Simulation summary

Within r²SCAN, a (11-20)-oriented Al3P2As surface (space group No. 156) (3.9 Å thick film) (remark: doubtful: it includes the strain energy of another functional's geometry) is found to have a surface energy of 0.77 J/m2.

a (100)-oriented BiNiP surface (space group No. 29) (9.0 Å thick film) was studied in PET-OMat-S (machine-learned potential), where its surface energy equals 0.26 J/m2.

Within r²SCAN, a (11-20)-oriented TaGe2Sb surface (space group No. 160) (5.5 Å thick film) (remark: doubtful: it includes the strain energy of another functional's geometry) is found to have a surface energy of 0.75 J/m2.

a (100)-oriented AlNaGe surface (space group No. 129) (6.3 Å thick film) was studied in PET-MAD-S 1.6 (machine-learned potential), where its surface energy equals 0.63 J/m2.

a (100)-oriented t-HfO2 surface (7.2 Å thick film) was studied in PW91 (remark: doubtful: it includes the strain energy of another functional's geometry), where its surface energy equals 1.05 J/m2.

a (001)-oriented orthorhombic NiGe surface (space group No. 62) (5.7 Å thick film) was studied in GGA-PBE (remark: doubtful: it includes the strain energy of another functional's geometry), where its surface energy equals 1.35 J/m2.

a (100)-oriented rutile IrO2 surface (13.5 Å thick film) was studied in optB86b-vdW (remark: doubtful: it includes the strain energy of another functional's geometry), where its surface energy equals 2.36 J/m2.

a (100)-oriented rutile RhO2 surface (4.5 Å thick film) was studied in GGA-PBE (remark: doubtful: it includes the strain energy of another functional's geometry), where its surface energy equals 1.37 J/m2.

The (100) surface of tetragonal SrHfO3 (space group I4/mcm) (8.6 Å film) was studied in GGA-PBEsol, where its surface energy equals 1.33 J/m2.

Within GGA-PBEsol, a (010)-oriented SnAuIn3 surface (space group No. 8) (7.0 Å thick film) is found to have a surface energy of 0.57 J/m2.

a (100)-oriented PtTiSi2 surface (space group No. 31) (5.4 Å thick film) was studied in PET-OMAD-S (machine-learned potential), where its surface energy equals 1.74 J/m2.

Within r²SCAN, the (010) surface of Ta2WMo (space group Immm) (9.2 Å film) (remark: doubtful: it includes the strain energy of another functional's geometry) is found to have a surface energy of 2.75 J/m2.

Within GGA-PBE, a (11-20)-oriented ordered GaP0.25As0.75 surface (space group No. 160) (4.0 Å thick film) is found to have a surface energy of 0.45 J/m2.

Within PET-OMAD-S+D3(BJ) (machine-learned potential), a (100)-oriented NbScO4 surface (space group No. 31) (10.2 Å thick film) is found to have a surface energy of 1.38 J/m2.

a (101)-oriented ThCr2Si2-type Co2SrP2 surface (10.6 Å thick film) was studied in GGA-PBEsol, where its surface energy equals 1.31 J/m2.

a (0001)-oriented ordered W0.75Mo0.25 surface (space group No. 166) (4.6 Å thick film) was studied in GGA-PBE, where its surface energy equals 3.39 J/m2.

Within PET-OMat-S (machine-learned potential), a (110)-oriented ZnIrHfCa surface (space group No. 216) (4.7 Å thick film) is found to have a surface energy of 0.53 J/m2.

Within PET-OMat-S (machine-learned potential), the (11-20) surface of Ga3AsSb2 (space group P3m1) (8.6 Å film) is found to have a surface energy of 0.43 J/m2.

Within GGA-PBEsol, the (11-20) surface of In2Ga3As4Sb (space group R3m) (8.4 Å film) is found to have a surface energy of 0.53 J/m2.

Within MACE-MPA-0 (machine-learned potential), the (110) surface of LaOBiTe2 (space group P4/nmm) (4.2 Å film) (remark: doubtful: the cells may differ in a second way, such as a distortion that only some of them made, so their differences needn't come from the stated change) is found to have a surface energy of 0.33 J/m2.

The (010) surface of FeTeS (space group P21/c) (5.9 Å film) was studied in GGA-PBE (remark: doubtful), where its surface energy equals 0.33 J/m2.

Within LDA, the (100) surface of InGa2Al3Sb6 (space group C2) (20.0 Å film) (remark: doubtful: it includes the strain energy of another functional's geometry) is found to have a surface energy of 0.71 J/m2.

Within GGA-PBE, the (111) surface of fluorite-type CoSi2 (space group Fm-3m) (12.3 Å film) (remark: doubtful: it includes the strain energy of another functional's geometry) is found to have a surface energy of 1.52 J/m2.

a (001)-oriented eta-Sn4Au surface (space group No. 68) (6.6 Å thick film) was studied in PET-OMat-S (machine-learned potential), where its surface energy equals 0.39 J/m2.

Within PET-OMat-S (machine-learned potential), the (100) surface plane of anduoite (RuAs2) (13.7 Å thick film) is found to have a surface energy of 1.80 J/m2.

Within PET-OMat-S (machine-learned potential), a (010)-oriented CeSi surface (space group No. 62) (5.8 Å thick film) is found to have a surface energy of 0.79 J/m2.

a (100)-oriented Ga2AsCl surface (space group No. 31) (7.9 Å thick film) was studied in PET-OMat-S (machine-learned potential) (remark: doubtful: the cells may differ in a second way, such as a distortion that only some of them made, so their differences needn't come from the stated change), where its surface energy equals 0.10 J/m2.

a (100)-oriented cubic GeTe surface (12.0 Å thick film) was studied in PET-MAD-S 1.6 (machine-learned potential) (remark: doubtful: the cell's symmetry or starting geometry may have kept it from a lower structure), where its surface energy equals 0.08 J/m2.

a (11-20)-oriented RuMo surface (space group No. 187) (8.2 Å thick film) was studied in PET-OMAD-S (machine-learned potential), where its surface energy equals 2.89 J/m2.

a (110)-oriented In4Au surface (space group No. 68) (11.4 Å thick film) was studied in MACE-MPA-0 (machine-learned potential), where its surface energy equals 0.47 J/m2.

Within PET-OMAD-S (machine-learned potential), a (110)-oriented SnTiTe4 surface (space group No. 74) (8.5 Å thick film) is found to have a surface energy of 0.26 J/m2.

Within EAM (force field), a (110)-oriented B2 AlCo surface (space group No. 221) (4.0 Å thick film) is found to have a surface energy of 3.05 J/m2.